Task: estimate the r2SCAN meta-GGA result for Ti2Rh9Sn (space group P4/mmm).
Answer: calculated band gap with spin-orbit coupling 0.00 eV

Q: What does r2SCAN+rVV10 give for CsZnAmTe3 (space group Cmcm)?
A: The calculated band gap with spin-orbit coupling is 0.00 eV.

Q: What does r2SCAN meta-GGA give for YV2Ir2 (space group I4/mmm)?
A: The calculated band gap with spin-orbit coupling is 0.00 eV.

Q: What does r2SCAN meta-GGA give for Cs2Au2Tl (space group C2/c)?
A: The calculated band gap with spin-orbit coupling is 0.00 eV.

Task: estimate the r2SCAN meta-GGA result for Hf2ZrFe (space group Cmcm).
Answer: calculated band gap with spin-orbit coupling 0.00 eV

Task: estimate the r2SCAN meta-GGA result for rhombohedral CP3Sc8Te3 (space group R-3m, rhombohedral).
Answer: calculated band gap with spin-orbit coupling 0.00 eV

Task: estimate the r2SCAN meta-GGA result for hexagonal PtZnZr (space group P-62m, hexagonal).
Answer: calculated band gap with spin-orbit coupling 0.00 eV

Q: What does r2SCAN meta-GGA give for Sr2MnPt4Ge3 (space group P-4m2)?
A: The calculated band gap with spin-orbit coupling is 0.00 eV.